Computed values

## TiSi2 (Fddd), Co migration by the vacancy mechanism, starting from Co on Si's site and a vacancy of Si, whose lowest pair has Co moved to Ti's site, axes a < b < c
RPBE on r2SCAN geometries results
magnetic moment of Co (at the transition state): 0 μB

## fragmentation of cyclo[CH(SiI3)CHCHCHCH] into Cp and SiI3 (all species adsorbed) on the (210) plane of HfSi (Si termination, axes ordered b < c < a)
optB88-vdW//rev-vdW-DF2 results
remark: the same calculation in rev-vdW-DF2 missed its lab check; it probably has a faster way to split; further bonds break past the saddle
activation barrier from the adsorbed reactant: 0.44 eV
energy of the transition state relative to the gas-phase reactant: -2.24 eV

## dication [Fe(C2H7NO)2(H2O)2]²⁺ in water, octahedral, quintet, ligand bound by 2 alcohol OH and 2 amine N, protonated at coordinated alcohol O ×2; ligand, in any protonation state: ethanolamine
B3LYP-D4/C-PCM with no outer waters results
shortest bond length from Fe to the ligand's amine N: 2.168 Å
longest bond length from Fe to the ligand's amine N: 2.177 Å
shortest bond length from Fe to the ligand's alcohol OH: 2.197 Å
longest bond length from Fe to the ligand's alcohol OH: 2.249 Å
shortest bond length from Fe to water: 2.149 Å
longest bond length from Fe to water: 2.167 Å

## the reaction MoCp(CO)2(NO)* + O* → Mo(cyclo[CCHCHCHCH])(CO)2(NO)* + OH* on Mo(110) precovered with 4.6 O per nm², 1.75 nm² cell
r2SCAN+rVV10//rev-vdW-DF2 results
remark: the same calculation in rev-vdW-DF2 missed its lab check on clean surfaces' barriers; the barrier may be too high, as the path starts above the reactants' lowest state; the clean surface's cell may differ in width
energy of the transition state less that on the clean surface, both relative to the gas: 0.63 eV

## (0001) face of beta-Si3N4 carrying 6.0 NH2 sites and 6.0 NH sites per nm², band of the Si-N stretch of NH2 bonded to Si (mixed with the motion of the slab's own bonds; rock of NH2 bonded to Si; 5 modes per cell) at the reacting site after the step N-H* + HfI4 → N-HfI3* + HI, 1.5 nm² cell
r2SCAN+rVV10 results
remark: not checked against measurements; the product may have lower forms
infrared intensity (per cell, field normal to the surface): 150 km/mol

## Au (Fm-3m), in shear on (111) along [1-10], other stresses relaxed
r²SCAN results
stiffness of the softest long-wavelength acoustic wave (at 7% shear strain): 1.9 GPa

## amorphous In-Ga-O with In:Ga = 1:1, In atom (with a share of the trapped electrons; neighbours O at 2.06, 2.11 and 2.24 Å; nearest metal In at 2.79 Å; 4.55 Å from the defect) at interstitial H (charge -1; as a hydroxyl; nearest metals Ga at 2.3 Å, Ga at 2.6 Å, In at 2.6 Å, Ga at 2.7 Å and In at 2.7 Å)
r²SCAN results
remark: a learned potential made the glass; metals trap two of the electrons, and in HSE06 such forms are almost never as stable as charge +1; includes a lasting rearrangement of the glass
gain of s electrons in the atom's sphere (relative to the same atom without the defect): 0.18

## MoN (Pnma), Ir_N, rich limits set by the pure elements or spontaneous vacancies, ignoring other compounds
optB86b-vdW on r2SCAN geometries results
remark: not checked against measurements; the perfect host can distort, which makes this less sure
solution energy (Mo-rich, Ir from bulk Ir): 5.39 eV
solution energy (N-rich, Ir from bulk Ir): 6.47 eV

## a-In–Ga–Zn–O with cation ratio In:Ga:Zn = 1:3:6, O atom (neighbours Zn at 1.97 Å (which has 4 O), Zn at 2.04 Å (4 O), In at 2.09 Å (5 O), In at 2.33 Å (6 O); 2.45 Å from the defect) at an O vacancy (charge 0; the missing O was bonded to 1 Ga and 3 Zn; nearest metals Ga at 1.4 Å, Zn at 1.7 Å, Zn at 1.8 Å, Zn at 2.5 Å and Zn at 3.5 Å)
HSE06 ΔSCF on r2SCAN geometries results
remark: not checked against measurements; a learned potential made the glass
core-level O 1s binding-energy shift (relative to its element's mean in the defect-free film): -0.03 eV

## gaseous CrCp(NH2)⁺, quartet, cation of: amido(cyclopentadienyl)chromium
ωB97X-D3(BJ) results
shortest Cr-C distance (center to ligand): 2.171 Å
longest Cr-C distance (center to ligand): 2.241 Å
Cr-N distance: 1.800 Å
Cp-Cr-N angle: 145 degrees

## monoclinic Ga2O3, Ir_Ga, in its lowest form at each charge
DD-r2SCAN results
remark: not checked against measurements
transition level above valence band (+1/0): 2.97 eV
pressure coefficient of the transition level's height above the valence band (+1/0): 6 meV/GPa
pressure coefficient of the transition level's depth below the conduction band (+1/0): 39 meV/GPa
experiment: Ga2O3 (C2/m): defect level below the conduction band 2.25 eV (single crystal, for Ir, deep donor, Ir3+/Ir4+, Ga(II) site, optical threshold, photoinduced IR absorption)

## bare Ta(110), ordered monolayer of the phosphonic acid C6H2F5O3P (R-PO(OH)2 → RPO3H* + ½ H2, R = pentafluorophenyl), 4.35 molecules per nm², 2 per cell
BEEF-vdW on rev-vdW-DF2 geometries results
remark: this kind of calculation missed its lab check; such changes were mostly too negative
change in work function on coating: -1.01 eV

## the gas-phase dissociation SeCl(NHtBu) → Se(NHtBu) + Cl
ωB97M-V//ωB97X-D3(BJ) results
remark: not checked against measurements
bond dissociation energy at 0 K: 2.54 eV

## clean Si(001)-2×1 at an in-plane strain of +1.5%, reaction SiH3CH3(g) → SiH2CH3* + H* (dissociative adsorption) at the two atoms of one dimer (bare Si and bare Si), 2.44 nm² cell
transition-state theory on r2SCAN+rVV10 results
remark: this method missed its lab check on barriers
log10 of the rate constant of crossing the barrier in s⁻¹ (from the adsorbed state, 400 °C): 10.0

## amorphous In-Ga-O with In:Ga = 2:1, O atom (bonded to 1 In and 2 Ga; 3.96 Å from the defect) at interstitial H (charge +1; as a hydroxyl; nearest metals Ga at 2.6 Å, In at 2.7 Å, In at 2.8 Å, In at 2.8 Å and Ga at 3.1 Å)
r²SCAN results
remark: such values missed their lab check; a learned potential made the glass
quadrupole coupling C_Q of ¹⁷O: 3.12 MHz
field-gradient asymmetry η: 0.87

## the gas-phase protolysis Sn(CH3)2F2 + HF → Sn(CH3)F3 + CH4
ωB97M-V//ωB97X-D3(BJ) results
Eckart tunneling factor at the highest transition state (100 °C): 2.5
Eckart tunneling factor at the highest transition state (200 °C): 1.7
Eckart tunneling factor at the highest transition state (300 °C): 1.4
Eckart tunneling factor at the highest transition state (400 °C): 1.3

## dissociation of adsorbed HCHO into adsorbed HCO and H on PF3-precovered Ir(111) (2.9 PF3 per nm²), 1.03 nm² cell
optB88-vdW//rev-vdW-DF2 results
remark: the same calculation in rev-vdW-DF2 missed its lab check on clean surfaces' barriers; the saddle is mainly another motion than the bond's breaking
activation barrier from the adsorbed reactant: 0.15 eV
reverse activation barrier from the separately adsorbed products: 0.72 eV

## amorphous Ga-Zn-O with Ga:Zn = 1:5, nearest metal to an H on metal at interstitial H (charge -1)
LAK ΔSCF on r2SCAN geometries results
remark: not checked against measurements; a learned potential made the glass; without the cell's charged background, about 0.2 eV higher per unit of positive charge; some sites include a lasting rearrangement of the glass; most sites probably have a lower form
core-level Zn 2p binding-energy shift (relative to its element's mean in the defect-free film, mean over 26 sites where that is Zn): 0.01 eV
core-level Zn 2p binding-energy shift (relative to its element's mean in the defect-free film, lowest of 26 sites where that is Zn): -0.46 eV
core-level Zn 2p binding-energy shift (relative to its element's mean in the defect-free film, highest of 26 sites where that is Zn): 0.49 eV
core-level Zn 2p binding-energy shift (relative to its element's mean in the defect-free film, mean over the 23 sites where it's bonded to 3 O and 1 H): 0.05 eV
core-level Zn 2p binding-energy shift (relative to its element's mean in the defect-free film, mean over the 3 sites where it's bonded to 4 O and 1 H): -0.35 eV

## GaAlAs2 (P-4m2) doped with carbon to 6.8×10²⁰ cm⁻³ (3.12% of the arsenic sites), ordered alloy, periodic array of neutral dopants, at the undoped r2SCAN lattice, no spin-orbit coupling
TASK on r2SCAN geometries results
remark: the same calculation in HSE06 missed its lab check
calculated change in the band gap on doping (between the host-like band edges): -0.040 eV

## reaction Si3H8* → SiH3SiH2SiH2* + H* on Si-terminated MnP-type RhSi(011) (axes b < a < c) precovered with 4.4 CH2CHCH2 per nm², 1.58 nm² cell
r2SCAN+rVV10//rev-vdW-DF2 results
remark: not checked against measurements; a bond is so stretched that an adsorbate may be little more than its pieces; the layer rearranges into a higher form than its reference, and a lower one may exist
reaction energy (each species adsorbed separately): -1.70 eV

## interstitial O near the Al2O3/As-terminated In0.5Ga0.5As(001) interface, 0.4 Å into the In0.5Ga0.5As from interface 1, the upper As-terminated (001) face of In0.5Ga0.5As against Al2O3, bonded to 3 Al at charge 0, bonded to 3 Al at charge -2
HSE results
remark: one site in one model; the defect moves or rebonds away from this site; its depth differs with its charge; this method missed its lab check
effective correlation energy U (charge -1): 1.34 eV

## rutile SnO2 (P42/mnm), C on O's site, net spin 1 μB at charge +3 and 0 μB at charge +2
DD-r2SCAN results
remark: it has rearranged away from the named sites; the same atoms are lower as another defect; the carrier changes its orbital on the way; one vibration describes it poorly; from an extrapolated curve; such barriers missed their lab check, and real ones can be far lower
classical capture barrier from the configuration-coordinate curves (electron capture at charge +3): 0.14 eV
Marcus capture barrier (electron capture at charge +3): 0.05 eV
Marcus capture barrier (hole capture at charge +2): 0.02 eV

## second transition state in the aqueous cleavage of the Ge-Ge bond of Ge(GeH3)2(OH)-GeH3 (a cluster model of germanium) by OH⁻ with N(CH3)4⁺, 3 further explicit waters, etchant at 1 mol/L, its parts already together, direct path with no adduct; at this point: H transfer
ωB97M-V/SMD//B3LYP-D4 results
intrinsic atomic orbital charge on the central Ge: 0.89 e
intrinsic atomic orbital charge on the leaving Ge: -0.07 e

## intact Si–N bond near the interface between Si4O5N2 and Si(001), 0.9 Å into the Si from interface 1, total charge 0, reaction: Si-N + H2 → Si-H + H-N
RPBE + transition-state theory with a kT/h prefactor results
remark: one path at one site in one model; not checked against measurements
log10 of the zero-point-corrected forward rate per second (at 125 °C): -2.8
log10 of the zero-point-corrected forward rate per second (at 400 °C): 3.8
log10 of the zero-point-corrected reverse rate per second (at 125 °C): -9.5
log10 of the zero-point-corrected reverse rate per second (at 400 °C): -0.1

## a-In–Ga–Zn–O with cation ratio In:Ga:Zn = 2:1:3, O atom (bonded to 1 Ga and 2 Zn at 1.79 to 1.96 Å), defect-free, quenched sample 7
r2SCAN with semicore states results
remark: such values missed their lab check; a learned potential made the glass
quadrupole coupling C_Q of ¹⁷O: 4.67 MHz

## monoclinic ZrO2, Ti_Zr–Hf_Zr pair, charge -1, spin 1/2, about C1 symmetry, nucleus: Zr with 7 O at 2.06 to 2.29 Å, 3.43 Å from the atom with the most spin
r2SCAN on HSE06 geometries results
remark: hardly checked against measurements for such a metal; the isotropic part is numerically unsure by about 3 MHz; the isotropic part lacks core polarization; in a test radical the isotropic part was over 25% off the all-electron value
isotropic ⁹¹Zr hyperfine coupling a: -3.57 MHz

## o-phase Hf0.5Zr0.5O2(100) on an amorphous SiO2 layer, O atom (bonded to 2 Hf at 2.08 to 2.17 Å and 1 Zr at 2.12 Å; 2.7 Å from the defect's centre; 1.9 Å into the orthorhombic Hf0.5Zr0.5O2 from the interface) at an O vacancy with added 2 F (charge 0; at the interface) in a stack
HSE06 ΔSCF results
remark: atoms' shifts narrowly missed their lab check; one small model of the interface; the alloy is an ordered stand-in
core-level O 1s binding-energy shift (relative to the mean line inside the orthorhombic Hf0.5Zr0.5O2 without the defect): 0.00 eV

## Co-for-Si substitution at the Σ5 (310)[001] STGB of fluorite NiSi2, substituting on the most compressed Si site, one solute atom per 0.92 nm²
r²SCAN results
remark: not checked against measurements
segregation energy from a substitutional site in bulk NiSi2 (negative if bound): 0.57 eV

## amorphous In-Zn-O with In:Zn = 1:1, In atom (neighbours O at 2.06, 2.14, 2.21, 2.25 and 2.26 Å; nearest metal Zn at 3.01 Å; 3.97 Å from the defect) at an O vacancy with one H 2.7 Å away (charge 0; as H on metal; the missing O was bonded to 2 In and 1 Zn; the metals nearest to the vacant site are In at 1.7 Å, Zn at 2.1 Å, In at 2.2 Å, In at 3.1 Å and Zn at 3.7 Å)
HSE06 on r2SCAN geometries results
remark: not checked against measurements; a learned potential made the glass; this method's Ga and In couplings were 30 to 70% too small in two measured radicals; the isotropic part lacks core polarization; this form is never the stable one in HSE06
isotropic ¹¹⁵In hyperfine coupling: 42.0 MHz
principal ¹¹⁵In hyperfine value (smallest in size): 39.8 MHz
principal ¹¹⁵In hyperfine value (middle in size): 40.2 MHz
principal ¹¹⁵In hyperfine value (largest in size): 46.0 MHz

## GaAs, Sn_Ga–Si_As pair, charge 0, C3v symmetry
PBEsol at r2SCAN's lattice results
mean distance from Si to 3 Ga neighbours (for the defect's Si, 64-site cell, one k-point): 2.373 Å

## zinc blende Zn0.67Mg0.33O with Al on 12.5% of the cation sites and compensating vacancies on 6.25% of the cation sites, stress-free, one quasi-random Zn23Mg16Al6O48 cell
HSE06 on r2SCAN+rVV10 geometries results
remark: not checked against measurements
energy relative to the wurtzite phase: 50.6 meV per formula unit

## ZnO (P63mc) with Ti on 6.25% of the Zn sites (2.6×10²¹ cm⁻³), periodic array of neutral dopants, at the undoped r2SCAN lattice, site symmetry m, no spin-orbit coupling
r²SCAN results
remark: not checked against measurements; another form is close in energy, and other methods may prefer it
Fermi level above the conduction band edge (undoped host with as many electrons in rigid bands): 1.769 eV
density of states at the Fermi level (undoped host with as many electrons in rigid bands): 3.3e+21 per eV per cm³